Simulation summary

Q: What does HSE06 give for the Ta(Hf)–N(O) center in monoclinic HfO2 (O site in a shell of 3 Hf, mean radius 2.08 Å, charge states +2 and +1 with net moments of 0 μB and 1 μB respectively) (remark: one charge is never the lowest (negative U))?
A: The mass-weighted lattice relaxation ΔQ between the +2 and +1 charge states is 6.31 amu^½ Å and the max. atomic displacement, +2/+1 is 0.98 Å.

Q: What does HSE06 give for B on Si's site next to interstitial Cr in diamond cubic Si (space group Fd-3m) (net spin 4 μB at charge +1 and 5 μB at charge 0)?
A: The mass-weighted lattice relaxation ΔQ between the +1 and 0 charge states is 0.68 amu^½ Å and the max. atomic displacement, +1/0 is 0.04 Å.

Task: estimate the r2SCAN result for a vanadium-for-Ti substitution in rutile TiO2 (spin-polarized, total moment 1 μB at charge state 0 and 2 μB at charge state -1) (remark: depends on the cell's size).
Answer: mass-weighted lattice relaxation ΔQ between the 0 and -1 charge states 2.88 amu^½ Å and max. atomic displacement, 0/-1 0.17 Å

Task: estimate the HISS result for the Mg(C)–Ge(C) center in cubic diamond (C) (spin-polarized, total moment 1 μB at charge state +1 and 0 μB at charge state 0) (remark: it has rearranged away from the named sites).
Answer: mass-weighted lattice relaxation ΔQ between the +1 and 0 charge states 0.95 amu^½ Å and max. atomic displacement, +1/0 0.14 Å